Relaxed structures from a DFT study of interstitial O near the interface of HfO2/SiO2 on Si0.75Ge0.25(001) strained to Si

They can include metastable forms and reference structures, such as a clean host or a free molecule. Learned potentials proposed many of the starting structures, and made any amorphous part.

A periodic cell (Ge44H8Hf66O261Si200, charge -1, net moment 1 μB), relaxed in HSE06:
579
Lattice="10.8885 10.8885 0 -10.8885 10.8885 0 1.0626 -0.3853 38.1647" pbc="T T T"
O -2.579 8.139 0.132
O -8.054 13.655 0.086
O 2.835 13.654 0.084
O -2.58 19.025 0.133
Si -1.42 9.276 0.205
Si -6.853 14.752 0.232
Si 4.035 14.752 0.23
Si -1.42 20.16 0.207
Si 1.589 1.75 0.337
Si 1.992 7.071 0.297
Si -6.835 9.394 0.272
Si 4.06 9.397 0.28
Si 1.591 12.638 0.335
Si 1.987 17.954 0.297
Si -3.689 6.991 0.403
Si -3.69 17.877 0.407
Si -1.764 3.569 0.495
Si -3.402 12.694 0.501
Si 7.485 12.692 0.504
Si -1.763 14.46 0.493
Si 0.239 8.15 1.501
Ge -8.07 10.948 1.543
Ge 2.819 10.95 1.547
Si 0.236 19.033 1.505
Si 3.055 5.51 1.638
Ge -5.314 8.191 1.621
Ge 5.578 8.19 1.63
Si -2.388 10.943 1.635
Si 8.499 10.938 1.638
Si -5.223 13.67 1.617
Si 5.663 13.671 1.618
Si 3.052 16.397 1.637
Ge -2.593 5.394 1.733
Ge -2.593 16.281 1.737
Ge 0.054 2.764 1.763
Ge 0.054 13.653 1.76
Si -1.086 6.797 2.946
Si -6.604 12.266 2.93
Si 4.283 12.269 2.935
Ge 1.54 4.223 2.992
Si -9.383 9.532 2.967
Si 1.504 9.534 2.968
Ge -3.89 9.624 2.959
Ge 7.002 9.62 2.972
Ge 1.537 15.111 2.993
Si -1.086 17.681 2.954
Si -3.989 4.106 3.132
Si -6.567 6.813 3.097
Si 4.323 6.811 3.103
Si -3.988 14.991 3.133
Si -1.135 1.296 3.166
Si -1.135 12.188 3.166
Ge -2.5 8.168 4.324
Ge -7.968 13.63 4.341
Ge 2.916 13.632 4.346
Ge -2.496 19.049 4.338
Si -2.558 2.721 4.411
Si 0.182 5.52 4.424
Si -7.991 8.208 4.359
Si 2.897 8.209 4.358
Si -5.291 10.939 4.365
Si 5.596 10.94 4.37
Si -2.557 13.611 4.416
Si 0.182 16.403 4.433
Si -5.257 5.486 4.505
Si 5.635 5.482 4.509
Si -10.643 10.851 4.463
Si 0.243 10.854 4.464
Si 1.548 6.866 5.736
Si -3.929 12.265 5.736
Si 6.957 12.269 5.738
Si 1.551 17.753 5.74
Si 1.576 1.378 5.786
Si -1.172 4.106 5.754
Si 4.243 4.11 5.768
Si -3.864 6.85 5.8
Si 7.027 6.837 5.813
Si -1.17 9.529 5.751
Si 9.729 9.525 5.759
Si -6.619 9.559 5.75
Si 4.265 9.559 5.754
Si 1.569 12.269 5.792
Si -1.174 14.992 5.769
Si 4.238 15.007 5.768
Si 0.199 2.751 7.132
Si -2.503 5.482 7.134
Ge 2.886 5.488 7.136
Si -5.247 8.211 7.147
Ge 0.155 8.16 7.147
Si 5.639 8.205 7.145
Si -7.937 10.941 7.146
Ge -2.55 10.901 7.12
Si 2.943 10.942 7.149
Ge 8.341 10.901 7.113
Ge -5.291 13.613 7.13
Ge 5.589 13.619 7.128
Ge 2.885 16.379 7.148
Si 0.191 13.634 7.15
Si -2.498 16.366 7.162
Ge 0.166 19.044 7.159
Si -1.168 1.396 8.483
Si 1.531 4.113 8.529
Ge -3.921 4.152 8.507
Si -6.587 6.834 8.517
Si 4.297 6.825 8.511
Si 6.989 9.547 8.534
Ge -9.331 9.582 8.519
Si -3.901 9.551 8.545
Ge 1.529 9.59 8.514
Si -1.175 12.272 8.508
Ge -3.907 15.011 8.527
Si 1.52 15.008 8.538
Si -1.187 6.794 8.56
Si -6.613 12.266 8.568
Si 4.263 12.275 8.566
Si -1.181 17.692 8.584
Si 0.136 0.037 9.861
Ge -2.552 2.732 9.896
Si 2.94 2.807 9.886
Si -5.296 5.477 9.926
Si 0.186 5.452 9.921
Si 5.608 5.477 9.913
Ge -7.939 8.186 9.932
Si -2.554 8.169 9.898
Ge 2.923 8.183 9.902
Si 8.339 8.193 9.914
Si -5.215 10.935 9.926
Si 0.121 10.913 9.897
Si 5.667 10.929 9.898
Ge -2.54 13.603 9.947
Si 2.915 13.689 9.89
Si 0.187 16.346 9.946
Si 1.54 1.408 11.104
Si 1.501 12.32 11.133
Si 6.957 6.83 11.244
Si 4.321 9.572 11.22
Si -1.204 4.118 11.253
Si 4.306 4.123 11.344
Si -3.933 6.832 11.253
Si 1.537 6.813 11.29
Si -1.218 9.52 11.289
Si -6.528 9.566 11.27
Si 9.681 9.588 11.279
Si 6.973 12.276 11.331
Si -1.193 15.008 11.289
Si 4.262 15.022 11.342
Si 1.556 17.707 11.308
Si -3.909 12.254 11.392
Ge 0.147 2.659 12.519
Ge -7.932 11.02 12.485
Ge 2.927 11.006 12.462
Si 0.185 8.185 12.646
Ge 0.165 13.585 12.598
Si 0.206 19.137 12.605
Ge -2.583 5.477 12.657
Si 2.949 5.542 12.666
Ge -5.234 8.175 12.734
Ge 5.617 8.189 12.659
Si -2.587 10.806 12.723
Si 8.316 10.91 12.699
Si 5.622 13.63 12.722
Ge -2.559 16.407 12.672
Si 2.909 16.399 12.716
Si -5.202 13.683 12.79
Ge 1.543 4.082 13.85
Si -9.25 9.619 13.844
Si 1.627 9.595 13.833
Si -1.174 6.854 14.036
Si -1.168 12.11 13.979
Si 9.742 12.198 14.028
Si -6.603 12.252 14.05
Si 4.222 12.259 14.029
Ge 1.398 15.124 14.002
Si -1.14 17.832 13.979
Si 4.196 6.922 14.137
Si 6.958 14.988 14.117
Ge 6.963 9.552 14.152
Si -3.846 15.052 14.21
Si 4.201 17.785 14.165
Ge -3.879 9.512 14.314
Si 2.623 2.516 15.207
Si -0.006 5.213 15.186
Si 2.553 13.453 15.179
Si 0.533 0.189 15.274
Si -2.203 2.965 15.279
Si -7.65 8.771 15.318
Si 3.245 8.788 15.302
Si 5.034 10.44 15.306
Si 0.525 11.062 15.252
Si -2.195 13.693 15.296
Si -5.062 5.747 15.423
Si 5.831 5.862 15.437
Si -5.854 10.429 15.355
Si -0.432 16.102 15.442
Si -2.659 7.826 15.601
O -0.799 14.478 15.621
O 1.537 1.405 15.71
O -1.105 4.104 15.748
O 1.531 12.27 15.671
O 6.846 7.102 15.824
O -3.844 6.742 15.862
Si -2.414 18.008 15.937
O -1.985 16.459 16.179
H 0.745 5.82 16.304
H 0.55 16.622 16.413
O 3.057 3.317 16.553
O 8.168 13.089 16.63
O 3.073 14.127 16.571
O 0.299 10.253 16.673
H 5.327 10.841 16.712
O -2.771 13.024 16.676
O 0.31 21.156 16.69
O 2.477 8.673 16.786
H -5.6 10.845 16.764
O 2.461 19.544 16.794
O 5.166 5.454 16.872
O 5.157 16.236 16.857
O -2.01 8.056 17.102
O -1.957 18.825 17.284
Si 1.27 9.368 17.638
Si 1.298 20.295 17.662
Si 2.61 3.425 18.097
Si 7.895 13.574 18.143
Si 2.627 14.215 18.111
O 6.499 14.387 18.103
O -4.397 14.458 18.067
O 1.087 4.016 18.222
O -0.861 5.91 18.164
Si -3.006 13.632 18.151
Si 5.344 4.683 18.264
Si -1.105 7.5 18.334
O 0.327 8.245 18.326
O 1.123 14.821 18.279
Si 5.342 15.497 18.268
O -0.622 16.847 18.503
Si -1.003 18.401 18.524
O 0.368 19.249 18.468
O -1.633 3.454 18.62
O -1.631 14.403 18.588
O 3.844 4.267 18.754
Si -0.376 4.492 18.792
O 1.93 10.244 18.833
O -8.85 10.327 18.771
O 2.704 12.745 18.757
O -8.185 12.856 18.758
O 3.863 15.051 18.779
Si -0.304 15.32 18.897
O 7.551 12.337 19.104
O -3.385 12.453 19.175
O -4.933 5.551 19.44
O 5.96 5.587 19.465
Si 2.057 11.615 19.683
Si -8.788 11.677 19.654
O -1.861 7.754 19.779
O -1.832 18.692 19.913
O 0.585 1.26 20.032
O -4.222 10.106 20.141
O 0.564 12.146 20.077
O 6.715 10.047 20.156
O -0.172 4.709 20.37
Si 7.579 11.411 20.412
Si -3.345 11.458 20.426
O -0.107 15.362 20.489
O -1.761 11.128 20.637
O 9.166 11.117 20.657
Si -4.51 5.176 20.957
O 2.915 11.427 21.037
O -7.931 11.48 21.005
Si -4.5 16.067 20.971
Si -0.449 1.019 21.22
Si -0.492 11.894 21.244
O -3.071 4.519 21.257
O -3.06 15.411 21.256
Si -1.686 7.976 21.375
Hf -4.884 8.797 21.44
Hf 6.009 8.773 21.46
Si -1.699 18.873 21.503
O -5.608 15.04 21.599
O 5.266 15.053 21.599
O -4.512 6.649 21.657
O 6.382 6.639 21.696
O 3.256 5.755 21.839
O -0.526 8.926 21.784
O -3.809 12.104 21.825
O 7.085 12.087 21.787
O 3.224 16.644 21.844
Hf -1.174 4.452 21.979
O -6.722 8.217 22.038
Hf -1.195 15.3 22.043
O -0.586 19.856 21.952
O -0.828 2.399 22.064
O 4.168 8.216 22.08
O -0.879 13.247 22.127
O -1.571 6.559 22.219
O -3.035 8.543 22.188
O 2.848 3.146 22.323
O 1.566 7.694 22.318
O 7.822 8.533 22.29
O 2.848 14.025 22.343
O -1.568 17.434 22.296
O 1.565 18.621 22.319
Si 3.889 4.361 22.355
Si 3.874 15.254 22.358
O 0.256 0.295 22.491
Si 3.022 7.178 22.55
O 0.177 11.141 22.516
Si 3.019 18.083 22.535
O -5.444 10.235 22.746
O 5.424 10.239 22.737
Hf -7.756 11.93 22.914
Hf 3.127 11.909 22.936
O 0.39 4.797 23.313
Hf 0.704 9.218 23.299
O 0.379 15.679 23.348
Hf 0.736 20.138 23.349
Hf -3.313 6.618 23.474
O 2.6 9.942 23.462
O -8.245 9.967 23.452
Hf -3.327 17.496 23.533
Hf -4.308 11.724 23.7
Hf 6.585 11.721 23.672
O -6.009 12.801 23.741
O 4.893 12.803 23.729
O 1.611 1.827 23.913
O 1.586 12.696 23.899
O 3.841 4.583 24.014
O -4.416 4.994 23.991
O 3.838 15.48 24.015
O -4.43 15.864 24.01
Hf -0.434 1.548 24.105
O -2.033 4.852 24.103
Hf -0.45 12.408 24.137
O 3.343 7.19 24.222
O -5.003 7.588 24.215
O -2.484 12.85 24.21
O 8.419 12.859 24.162
O -2.044 15.73 24.163
O 3.353 18.097 24.209
Hf 1.846 3.832 24.346
O 5.871 7.578 24.253
Hf -6.426 9.184 24.299
Hf 4.45 9.177 24.292
Hf 1.844 14.705 24.352
O 0.572 7.813 24.831
Hf -0.468 6.021 24.891
O -2.166 7.423 24.94
O -0.249 10.582 24.91
O 10.658 10.618 24.901
Hf -0.463 16.914 24.909
O 0.587 18.709 24.851
O -2.16 18.314 24.974
O -4.661 10.138 25.068
O 6.225 10.142 25.053
Hf 5.031 5.89 25.174
O 3.716 11.207 25.237
Hf -3.398 14.475 25.208
Hf 7.505 14.481 25.174
Hf 5.044 16.792 25.152
O -7.167 11.203 25.272
O 0.112 3.058 25.424
O 0.121 13.933 25.439
O 1.368 5.473 25.629
O 1.378 16.36 25.636
O -4.333 12.549 25.707
O 6.581 12.551 25.681
Hf -6.367 13.057 25.879
Hf 4.542 13.061 25.862
O 2.709 3.011 26.071
O 2.72 13.879 26.064
O -5.314 14.878 26.125
O 5.59 14.88 26.095
Hf 2.152 7.306 26.181
O -7.175 8.759 26.2
O 3.706 8.761 26.194
Hf 2.166 18.19 26.187
O 6.701 6.245 26.507
O -4.194 6.258 26.497
O 3.745 6.012 26.686
O -2.284 9.751 26.691
O 8.619 9.756 26.689
O 3.762 16.896 26.677
O -1.108 5.985 26.768
O -1.097 16.87 26.789
Hf -2.59 7.565 26.94
Hf -4.063 10.632 26.929
Hf 6.836 10.633 26.909
O 1.465 0.764 27.034
Hf 8.302 7.565 26.964
O 1.282 9.106 27.043
Hf -0.364 10.406 26.961
Hf 10.535 10.423 26.959
O 1.455 11.643 27.026
O 1.285 19.999 27.049
O -2.901 3.741 27.072
Hf -7.864 10.454 27.092
Hf 3.022 10.459 27.074
O -2.907 14.625 27.099
O -0.953 1.447 27.213
O -0.963 12.323 27.214
Hf 0.938 2.702 27.326
Hf 0.939 13.581 27.331
O -6.202 11.788 27.538
O 4.697 11.778 27.51
O -4.39 8.811 27.731
O 6.509 8.816 27.726
Hf -4.377 4.904 28.057
Hf -4.38 15.794 28.081
O 1.936 6.886 28.239
O -0.911 7.923 28.178
O 1.953 17.779 28.241
O -0.915 18.806 28.201
O 7.262 12.017 28.341
O -0.502 3.904 28.365
O -3.627 12.011 28.359
O -0.501 14.782 28.375
O 2.238 3.773 28.493
Hf 8.873 13.376 28.544
O 2.24 14.658 28.489
Hf -2.013 13.367 28.554
O 4.908 14.559 28.632
Hf 3.377 5.455 28.668
O -2.864 6.161 28.707
O -5.986 14.569 28.665
Hf 3.384 16.338 28.66
O -2.864 17.046 28.726
Hf -0.933 5.847 28.907
Hf -0.932 16.725 28.921
O -5.669 6.382 29.016
O 5.214 6.392 29.017
O 2.774 9.703 29.039
O -0.27 10.312 29.042
O 10.622 10.316 29.034
Hf 0.833 8.496 29.143
O -8.118 9.7 29.056
Hf 0.831 19.382 29.147
Hf -5.296 12.758 29.372
Hf 5.594 12.757 29.359
O 0.917 1.855 29.529
O 0.919 12.738 29.525
Hf -5.121 8.318 29.558
Hf 5.764 8.33 29.553
O -3.592 14.332 29.584
O 7.296 14.34 29.57
O -5.482 10.471 29.821
O 5.403 10.477 29.815
O -7.16 12.383 30.074
O 3.728 12.385 30.057
O 0.169 6.926 30.276
O 0.184 17.802 30.28
Hf 2.352 2.955 30.371
O -1.619 12.743 30.444
O 9.263 12.746 30.432
Hf 2.353 13.842 30.368
O 2.885 5.094 30.548
O -3.507 8.202 30.537
O 7.376 8.21 30.535
O 2.895 15.975 30.543
Hf -7.273 10.355 30.697
Hf 3.607 10.357 30.688
Hf 10.889 11.358 30.749
Hf 0.003 11.356 30.752
O -1.349 4.634 30.913
O -1.35 15.522 30.918
O -6.473 8.467 31.066
O 4.411 8.473 31.06
O 0.905 9.343 31.051
O 0.885 20.229 31.053
O -5.037 13.367 31.415
O 5.849 13.372 31.402
Hf -2.963 14.11 31.57
Hf 7.925 14.113 31.559
O 1.94 0.826 31.767
O 1.058 3.668 31.83
O 1.947 11.72 31.762
O 1.058 14.558 31.826
Si -0.311 4.478 32.128
Si -3.176 8.39 32.103
Si 7.71 8.393 32.101
Si -0.31 15.365 32.132
O 3.503 3.371 32.228
O -3.82 4.909 32.238
O 3.503 14.256 32.227
O -3.82 15.796 32.244
Hf 0.27 7.848 32.305
Hf 0.267 18.733 32.307
O 2.394 7.198 32.423
O -1.719 7.827 32.362
O -1.011 10.965 32.445
O 9.874 10.976 32.443
O 2.394 18.085 32.422
O -1.722 18.713 32.357
O -3.423 9.933 32.487
O 7.465 9.935 32.487
Hf 2.51 5.171 32.624
Hf 2.512 16.058 32.62
Si -6.066 13.471 32.678
Si 4.827 13.472 32.672
O 0.349 5.794 32.776
O -3.078 12.573 32.799
O 7.805 12.579 32.792
O 0.349 16.679 32.782
O -4.384 7.573 32.914
O 6.502 7.575 32.912
O -7.677 9.823 32.867
O 3.212 9.826 32.864
O -6.644 11.99 33.042
O 4.253 11.99 33.037
O 4.728 5.938 33.104
Hf -6.835 7.935 33.127
Hf 4.053 7.938 33.124
Si -2.479 11.116 33.093
Si 8.406 11.123 33.09
O 4.729 16.824 33.103
O -1.126 3.57 33.233
Si -4.512 5.924 33.248
Si 6.375 5.926 33.25
Si -8.151 11.344 33.156
Si 2.744 11.348 33.153
O -1.125 14.455 33.235
O -5.466 14.186 34.012
O 5.425 14.187 34.008
O 0.294 8.705 34.092
O 0.29 19.593 34.093
O 1.912 0.766 34.468
O 1.915 11.661 34.462
O 2.436 5.19 34.583
O 2.439 16.074 34.579
O -3.702 5.826 34.658
O -2.631 10.935 34.714
O 8.256 10.942 34.712
O -3.707 16.719 34.661
Si -0.913 3.416 34.893
Si -0.914 14.303 34.896
O 3.415 7.597 34.977
O 3.415 18.481 34.979
O 0.613 2.867 35.228
O 0.613 13.756 35.23
O -1.264 4.893 35.43
O -1.629 7.447 35.398
O -2.101 13.368 35.423
O 8.786 13.373 35.422
O -1.269 15.779 35.431
O -1.631 18.334 35.401
O 3.477 2.516 35.485
Si -0.137 8.126 35.525
O 3.479 13.408 35.483
Si -5.787 13.663 35.539
Si 5.102 13.667 35.535
Si -0.139 19.011 35.526
Si 1.947 1.94 35.595
Si -2.405 6.046 35.62
Si 2.437 6.44 35.602
Si 1.949 12.83 35.593
Si -2.409 16.933 35.623
Si 2.435 17.322 35.601
Si -3.093 12.11 35.72
Si 7.796 12.115 35.72
O -4.703 12.437 35.661
O 6.186 12.441 35.661
O 0.932 6.971 35.877
O 0.93 17.853 35.872
O -0.084 9.197 36.772
O -5.456 14.655 36.788
O 5.433 14.658 36.786
O -0.081 20.08 36.775
O 1.857 1.245 37.05
O 1.86 12.133 37.047
O 2.835 5.868 37.071
O -3.027 5.982 37.113
O 2.83 16.751 37.07
O -3.029 16.869 37.117
H -5.131 9.581 37.225
H 5.768 9.586 37.236
O -2.788 11.655 37.226
O 8.101 11.657 37.225
H -0.214 3.615 37.337
H -0.214 14.511 37.336
O -6.889 7.913 37.968
O 4.008 7.916 37.971
